{"compound": "Al₂Ti", "space_group": "Cmmm", "system": "Ti vacancy defect adjacent to the C interstitial, a < b setting", "method": "r2SCAN + defect scattering theory", "remark": "not checked against measurements", "direction-averaged residual resistivity per atomic percent in the dilute limit [μΩ cm per at.%]": 50.5, "specific residual resistivity along the a axis (dilute limit) [μΩ cm per at.%]": 36.6, "b-axis residual resistivity per atomic percent in the dilute limit [μΩ cm per at.%]": 54.6, "dilute-limit defect resistivity per at.% for current along c [μΩ cm per at.%]": 60.4}
{"compound": "H₃PO₄-mediated Ga–O bond scission in the Ga₂O₃ model cluster Ga(OH)F(H₂O)-OGa(OH)₂(H₂O) in water", "system": "3 additional explicit water molecules, 1 M etchant, pathway in which the metal first binds the incoming group", "method": "PBE0-D3(BJ)/SMD//B3LYP-D4", "remark": "this method missed its lab check; includes the metal's uptake of water; the metal may hold too few waters; forms with a further bridge, which can be much lower, were left out", "Gibbs energy change ΔG for forming the prereaction complex from the separated reactants at 25 °C [kJ mol⁻¹]": -50.1, "Gibbs free energy of the first transition state (Ga-O bond formation) relative to the separated reactants at 25 °C [kJ mol⁻¹]": -12.3, "ΔG(INT) relative to isolated reactants (bond unbroken, new metal-bound group other than H₂O, T = 25 °C) [kJ mol⁻¹]": -59.8, "ΔG(isolated reactants → transition state 2) for cleavage of the Ga–O bond at 25 °C [kJ mol⁻¹]": -11.1, "Gibbs free energy of the product complex relative to the separated reactants at 25 °C [kJ mol⁻¹]": -52.4}
{"compound": "Si(100)-(2×1), with one H on each dimer atom", "system": "etch step (*Si)2(*SiH)SiH + Br(g) → (*Si)2(*SiH)Si• + HBr(g) (Br• taking H), 1.18 nm² cell", "method": "HSE06-D3(BJ)//r2SCAN+rVV10", "remark": "this method missed its lab check on barriers; a barrierless path may exist; a lower path may exist; semilocal DFT tends to lower or remove radicals' barriers; the saddle may be that of another motion; without the halogen atom's spin-orbit coupling", "TS energy relative to isolated reactants [eV]": -0.84}
{"compound": "corundum (Al₂O₃)", "system": "O vacancy defect adjacent to a C-on-O substitution, total magnetization (μB): 1 for q = -1, 0 for q = -2, metastable minimum for q = -2", "method": "DD-r2SCAN + one-dimensional multiphonon theory with HSE06 coupling", "remark": "such values missed their lab check badly, and real capture can be far faster", "electron capture cross section by direct multiphonon emission at 300 K for the defect in charge state -1 [cm²]": 6.3e-22}
{"compound": "bare Pd(111) slab", "system": "surface Pd atom (bonded to 9 Pd, and to Cl of the adsorbate; level with the adsorbate-free surface's top heavy atom; one of 4 alike) beside reacted SiCl4 (split into Cl3Si (on Pd) and Cl (on Pd)), 0.95 nm⁻² coverage", "method": "r2SCAN+rVV10", "remark": "other products may be lower", "minimum Pd–Pd bond length [Å]": 2.68, "longest Pd–Pd bond [Å]": 2.89, "distance from surface Pd to the bonded Cl atom of the adsorbate [Å]": 2.43}
{"compound": "SnO₂ (amorphous)", "system": "one Kr atom", "method": "transition-state theory on PBE0-D3(BJ) on r2SCAN+rVV10 geometries", "remark": "not checked against measurements; a learned potential made the glass; uncertain by an order of magnitude or more; a real film may be far more permeable; in some cells a lower path may be missing, or what the saddle joins is unconfirmed, or one of the path's saddles is unconfirmed, so the barrier may be too low, or the top is approximate, as no saddle converged", "lg P at 25 °C (permeability P in mol/(m·s·Pa), dilute permeant, median over 5 cells)": -115.0, "lg P at 200 °C (permeability P in mol/(m·s·Pa), dilute permeant, median over 5 cells)": -77.9, "lg P at 400 °C (permeability P in mol/(m·s·Pa), dilute permeant, median over 5 cells)": -59.1}
{"compound": "alpha-quartz SiO2", "space_group": "P3221", "system": "Ge on Si's site next to interstitial Cu, charge 0, spin 1/2, about C1 symmetry, nucleus: Cu with 2 O at 1.93 to 1.98 Å and 1 Ge at 2.33 Å, part of the defect and with the most spin", "method": "HSE06", "remark": "transition-metal guests' couplings missed their lab check; this charge is never the stable one; the orbital term is left out, and may be large", "axial hyperfine parameter b of copper-63 (A∥ = a_iso + 2b) [MHz]": -92.9}
{"compound": "hydroxylated hexagonal La₂O₃(0001) (10.0 OH/nm²)", "system": "C atom (in C6H16N2Zr; bonded to 3 H and C; one of 2 alike) of the adsorbed product of the step O-H* + O-Zr(NEtMe)3* → (O)2Zr(NEtMe)2* + HNEtMe (earlier: Zr(NEtMe)4 binds at O-H and loses NEtMe as HNEtMe), 0.83 nm⁻² coverage", "method": "HSE06 ΔSCF on r2SCAN+rVV10 geometries", "remark": "its lab check passed, but had no case like this; one of several forms of this termination; the surface is metastable, as it has a lower form; the product may have lower forms; a little less sure, as it converged slowly", "BE(C 1s) relative to E_vac of the surface prior to adsorption (single-line experimental calibration) [eV]": 288.60}
{"compound": "reaction Ru(acac)2(CO)₂* → Ru(acac)(CO)₂* + acac* on Ru(0001) precovered with 3.8 NH per nm²", "system": "1.59 nm² cell, acac: acetylacetonate", "method": "harmonic transition-state theory on r2SCAN+rVV10//rev-vdW-DF2", "remark": "the same calculation in rev-vdW-DF2 missed its lab check on clean surfaces' barriers; any barrier to entering the layer is left out; DFT didn't follow the whole path; may be too fast, as any rise to the separated fragments isn't counted", "log10(reaction probability per collision from the gas) at 300 °C, site blocking by the layer ignored": 0.0}
{"compound": "first intermediate in the aqueous cleavage of the Si-N bond of Si(NHSiH3)2(OH)-NHSiH3 (a cluster model of silicon nitride) by F⁻ with NH4⁺", "system": "3 further explicit waters, etchant at 1 mol/L, its parts already together, associative path; at this point: adduct", "method": "ωB97M-V/SMD//B3LYP-D4", "Wiberg bond order between the central Si and the leaving N": 0.69, "central Si atomic charge (IAO) [e]": 1.75, "IAO partial charge of the leaving nitrogen atom [e]": -1.16, "bond order (Wiberg) of the new Si–F linkage": 0.39}
{"compound": "WC", "space_group": "P6̄m2", "system": "bound He–vacancy pair, with the vacancy on the C site,, He with 4 W and 1 C neighbors", "method": "r2SCAN", "remark": "rough, from a coarse k-mesh", "trace of the relaxation volume tensor [Å3]": 2.4}
{"compound": "interstitial O in amorphous In-Ga oxide (In:Ga = 1:2)", "system": "at a site where it rests at charge 0 as a peroxide ion, with O bonded to Ga at 1.95 Å, In at 2.18 Å, and O bonded to In at 2.14 Å, In at 2.15 Å", "method": "r2SCAN", "remark": "a learned potential made the glass; not checked against measurements, and a related check on crystals missed; a single hole may be bound too weakly; one site in one model; includes a lasting rearrangement of the glass", "(−/2−) level's depth below the conduction band minimum [eV]": 1.46, "(−/2−) level relative to the valence band maximum [eV]": 0.53}
{"compound": "baddeleyite (ZrO₂)", "system": "Cl-on-O substitution adjacent to an Al-on-Zr substitution, charge -1, spin 1/2, on the O site with 3 Zr at a mean 2.09 Å, about C1 symmetry, nucleus: Zr with 7 O at 2.03 to 2.33 Å, 3.96 Å from the atom with the most spin", "method": "HSE06", "remark": "hardly checked against measurements for such a metal; much of the isotropic part may be the PAW potential's error; the isotropic part is numerically unsure by about 3 MHz; the orbital term is left out, and may be large; the isotropic part lacks core polarization", "isotropic component of the ⁹¹Zr hyperfine tensor [MHz]": 5.40}
{"compound": "wurtzite GaN", "space_group": "P6₃mc", "system": "Fe-on-Ga substitution adjacent to a B-on-Ga substitution, q = -1, S = 2, approximate C1 symmetry", "method": "r2SCAN on HSE06 geometries", "spin population summed over all B atoms [electrons]": 0.00, "spin population summed over all Fe atoms [electrons]": 3.55, "spin population summed over all Ga atoms [electrons]": 0.08, "spin population summed over all N atoms [electrons]": 0.37}
{"compound": "gaseous MoCl4(thf)2", "system": "name: tetrachlorobis(tetrahydrofuran)molybdenum", "method": "G0W0@ωB97X-D3(BJ)//ωB97X-D3(BJ)", "remark": "not checked against measurements", "E_B of occupied level 7 (numbered from the HOMO, degenerate levels grouped) [eV]": 10.6, "E_B of occupied level 8 (numbered from the HOMO, degenerate levels grouped) [eV]": 10.6, "E_B of occupied level 9 (numbered from the HOMO, degenerate levels grouped) [eV]": 10.8, "E_B of occupied level 10 (numbered from the HOMO, degenerate levels grouped) [eV]": 11.1, "E_B of occupied level 11 (numbered from the HOMO, degenerate levels grouped) [eV]": 11.3, "E_B of occupied level 12 (numbered from the HOMO, degenerate levels grouped) [eV]": 11.7}
{"compound": "a shorted capacitor of tetragonal (P42/nmc) HfO2 (100) between Pt(110) electrodes", "system": "8 cation planes thick, clamped to the polar phase's lattice, pseudocubic indices, fourfold axis in the plane along the polar phase's long axis, fcc Pt strained to fit the film, abrupt single-domain model", "method": "RPBE on r2SCAN+rVV10 geometries", "remark": "not checked against measurements; the electrode is strained by up to 6.2%; the film didn't stay uniform, so its phase and any polarization are only the starting ones; an electrode reconstructed; an electrode reconstructed in the reference capacitor", "energy relative to the same capacitor with the film in the polar phase [meV per formula unit]": 43}